MACE-MPA-0 (machine-learned potential) run on TaOsRh₂ (space group P4/mmm, No. 123) finished: E_f = -0.4 eV atom⁻¹
PBEsol run on La₅LuBi₂O₆ (space group Cm, No. 8) finished: E_f = -2.8 eV atom⁻¹
r2SCAN+D3(BJ)-ATM run on RbMgInBr6 (space group P312) finished: E_f = -1.7 eV atom⁻¹
PBEsol run on Cu₃TaSeS₂Te (space group Cm, No. 8) finished: E_f = -0.5 eV atom⁻¹
PET-MAD-S 1.6 (machine-learned potential) run on In2GaSbAs2 (space group I-4m2) finished: E_f = -0.3 eV atom⁻¹
PBEsol run on barium trisulfide (space group Aea2, No. 41) finished: E_f = -1.1 eV atom⁻¹
optB88-vdW run on LuNbS4 (space group C2/c) (remark: doubtful: it includes the strain energy of another functional's geometry) finished: E_f = -1.6 eV atom⁻¹
MACE-MPA-0 (machine-learned potential) run on HfTi₃Zr₄N₂ (space group Fmmm, No. 69) finished: E_f = -0.7 eV atom⁻¹
LDA run on HfMnCuRh (space group F-43m) finished: E_f = -0.1 eV atom⁻¹
PBEsol run on HfZr₂Pt₃Ga₃ (space group Amm2, No. 38) finished: E_f = -1.0 eV atom⁻¹
PBEsol run on BaVZnF₆ (space group P312, No. 149) finished: E_f = -2.9 eV atom⁻¹
OFR2 run on BaPdPbSi₂ (space group I4mm, No. 107) finished: E_f = -0.4 eV atom⁻¹
vdW-DF-cx run on Zr2V3Ir (space group R-3m) finished: E_f = -0.4 eV atom⁻¹
rev-vdW-DF2 run on AlSiS₃ (space group P3̄1m, No. 162) finished: E_f = -0.9 eV atom⁻¹
r2SCAN run on RuCu₃ (space group Pmmm, No. 47) finished: E_f = 0.2 eV atom⁻¹
PBEsol run on Ag3TaS2Te2 (space group C2) finished: E_f = -0.2 eV atom⁻¹
HSE06 run on KCl₂ (space group I4/mmm, No. 139) finished: E_f = -1.4 eV atom⁻¹
PET-MAD-S 1.6 (machine-learned potential) run on Mg5PdSn (space group P4/mmm) finished: E_f = -0.3 eV atom⁻¹
PBEsol run on SnGe3 (space group Cm) finished: E_f = 0.0 eV atom⁻¹
vdW-DF3-opt2 run on InGaAl4N6 (space group Cm) finished: E_f = -1.1 eV atom⁻¹
HSE06 run on Ge5C3 (space group R3m) finished: E_f = 0.6 eV atom⁻¹
GAM run on Ga₂Te₂S (space group Cc, No. 9) (remark: doubtful: it includes the strain energy of another functional's geometry) finished: E_f = -0.4 eV atom⁻¹
MACE-MPA-0 (machine-learned potential) run on Cs₆OTe₂ (space group P3̄m1, No. 164) finished: E_f = -1.1 eV atom⁻¹
r2SCAN+rVV10 run on SrMgAsI (space group R-3m) (remark: doubtful: it includes the strain energy of another functional's geometry) finished: E_f = -1.5 eV atom⁻¹